Computed values

1. amorphous Zr41Ta31Nb28 oxide: DFT (r2SCAN) (remark: a learned potential made the glass) static dielectric constant 21.4
2. a-As$_{48}$Se$_{52}$: r2SCAN with HSE06's shift (remark: a learned potential made the glass) n (λ = 1550 nm) 3.003
3. a-Ge$_{30}$S$_{37.2}$Se$_{22.8}$Si$_{10}$: hybrid DFT (HSE06) (remark: a learned potential made the glass) calculated bandgap energy with band tails omitted 2.54 eV
4. a-Hf$_{0.56}$Si$_{0.15}$Zr$_{0.15}$Al$_{0.14}$O$_{1.93}$: r2SCAN with HSE06's shift (remark: a learned potential made the glass) calculated Tauc gap 5.37 eV, n (λ = 633 nm) 1.987
5. a-Si$_{0.89}$Ca$_{0.11}$O$_{x}$N$_{y}$ (N/(N+O) = 0.59): DFT (r2SCAN) (remark: a learned potential made the glass) static dielectric constant 8.01
6. a-Hf$_{0.67}$Ga$_{0.27}$Zr$_{0.06}$O$_{1.865}$: r2SCAN+rVV10 (remark: a learned potential made the glass) mass density (ρ) 8.195 g/cc, Young's modulus of elasticity 128 GPa, average number of nearest neighbors per cation 5.95, average nearest-neighbor bond length 2.066 angstrom, per-atom formation energy -3.30 eV per atom
7. a-As$_{31}$Se$_{40}$Te$_{29}$: r2SCAN+rVV10 (remark: a learned potential made the glass) mass density (ρ) 4.869 g/cc, Young's modulus of elasticity 15.1 GPa, ⟨CN⟩ 2.37, average nearest-neighbor bond length 2.533 angstrom, per-atom formation energy 0.0244 eV per atom
8. amorphous Hf oxynitride with 45% N: r2SCAN with HSE06's shift (remark: a learned potential made the glass) calculated Tauc gap 3.21 eV, n (λ = 633 nm) 2.419